| compound | symmetry | case | functional | remark | result | experiment |
|---|---|---|---|---|---|---|
| Ti5GaSi2 | I4/mcm, No. 140 | neutral titanium monovacancy (V(Ti)) (11-fold site), 32-atom cell, μ_i = μ_i(pure element) | r2SCAN meta-GGA | - | energy of formation 2.9 eV | - |
| scheelite-type SrMoO4 | I41/a | H substituting for O, 2.5% H | r2SCAN meta-GGA | doubtful: differences from other cells or methods may come from unequal k-meshes, smearings or other settings | largest local magnetic moment (spin contribution) 0.451 Bohr magnetons | - |
| CrMo2CN2 | P-6m2, No. 187 | (11-20)-oriented surface, slab thickness = 8.5 Å | mBEEF | - | work function 4.4 eV | - |
| Ag2HgGeS2Te2 | Fmm2 | (110) surface, 12.0 Å film | GGA-PBEsol | - | γ_surf 0.2 J/m^2 | - |
| Hf2VTe6 | P-1, No. 2 | indium incorporated on the vanadium sublattice (In(V)), 1/4 substitution | rVV10 | - | electronic density of states near the Fermi level (within about 0.4 eV) 0.468 states/eV per atom; spin polarization near the Fermi level 38.49 %; total spin magnetic moment of the cell 4.678 Bohr magnetons; largest local magnetic moment (spin contribution) 1.648 Bohr magnetons | - |
| V5Mo7 | C2/m, No. 12 | - | PET-OMAD-S (machine-learned potential) | - | volume per atom 14 A^3/atom | - |
| Sr2AgGa4Ge3 | C222 | Si substituting for Ga (site 2 of 3), 1 in 12 | BEEF-vdW | doubtful: it includes the strain energy of another functional's geometry | substitution energy 0.7 eV | - |
| KAgC2 | P4/mmm, No. 123 | (110)-oriented surface, slab thickness = 12.0 Å | r2SCAN+rVV10 | - | E_vac − E_VBM 5.3 eV | - |
| TaWS3Se | Cm, No. 8 | sheet, N = 3 layers | HSEsol | - | electronic density of states near the Fermi level (within about 0.2 eV) 0.321 states/eV per atom | - |
| elpasolite-type K2LiFeF6 | - | - | LDA+U | - | largest local magnetic moment (spin contribution) 4.283 Bohr magnetons | - |
| TiRu2Pt2Al3 | P4mm, No. 99 | - | SOGGA | - | electronic density of states near the Fermi level (within about 0.2 eV) 0.324 states/eV per atom | - |
| PbZnSeTe | P3m1, No. 156 | sheet, 1 layer thick | HSE06+D3 | - | cleaving energy 0.3 J/m^2 | - |
| AgCuFe2O4 | P-6m2 | - | HISS | - | theoretical widest DOS gap near the Fermi level E_F 2.289 eV; theoretical ε(lowest unoccupied) − ε(highest occupied) 2.289 eV; largest local magnetic moment (spin contribution) 4.241 Bohr magnetons | - |
| Pd3Sb2 | Ibam | - | r2SCAN+SOC | - | electronic density of states near the Fermi level (within about 0.4 eV) 0.372 states/eV per atom | - |
| ordered Cd0.5Zn0.5GeO3 | C2/c, No. 15 | - | r2SCAN meta-GGA | - | ΔH_f -1.7 eV/atom | - |
| NbI5 | P21/c, No. 14 | - | HSE06+D3(BJ) | - | theoretical widest DOS gap near the Fermi level E_F 0.891 eV; theoretical ε(lowest unoccupied) − ε(highest occupied) 0.891 eV | NbI5 (phase not stated): band gap 1.0 eV |